formula	symmetry	functional	remark	mean Ca-site bond distance (CN = 3) [angstrom]
Ca2TiSnO6	R3m	PBE	doubtful	2.450